Calculated properties

With r²SCAN, we obtain for the Ni2 W1 (10$\bar{1}$0) surface (P6/mmm) (7.0 Å film) a DOS near E$_F$ (about ±0.2 eV) of 0.950 states/eV per atom.
With HSE06, we obtain for the Ca1 Ir2 Ti2 (1 0 0) surface (I4/mmm) (8.4 Å film) a DOS near E$_F$ (about ±0.2 eV) of 0.638 states/eV per atom.
With optPBE-vdW, we obtain for a neutral scandium vacancy (14-fold site) in Al1 Cu2 Ga1 Sc4 (R$\bar{3}$m) (32-atom cell, from the pure elements) (remark: doubtful: it includes the strain energy of another functional's geometry) an E$_{form}$ of 2.11 eV.
With r²SCAN, we obtain for In1 Ni2 Zr2 (Cmmm) a volume of 17.6 Å³/atom.